Simulation summary

| formula | system | functional | remark | result |
|---|---|---|---|---|
| β-Si3N4(0001) with 6.0 OH and 6.0 NH per nm² | reaction N-H* + hexyne → N-(hexyne·H)* (hexyne = 3-hexyne), 1.50 nm² cell, gas at 10 Pa | transition-state theory on HSE06-D3(BJ)//r2SCAN+rVV10 | r2SCAN+rVV10 missed its lab check on sticking probabilities; a higher saddle may lie on the way; an unconfirmed saddle; the slab has a lower form; with estimated vibrations | log10(r_net / s⁻¹) per site at 150 °C, competing reactions neglected -37.1; log10(r_net / s⁻¹) per site at 250 °C, competing reactions neglected -30.0; log10(r_net / s⁻¹) per site at 350 °C, competing reactions neglected -25.2; log10(r_net / s⁻¹) per site at 450 °C, competing reactions neglected -21.7 |
| H-transfer step from adsorbed CH₃CHOH to the Mo(110) surface, CH₃CHOH* → CH₂CHOH* + H* | - | r2SCAN+rVV10//rev-vdW-DF2 | not checked against measurements | reaction energy with each species adsorbed separately -0.66 eV |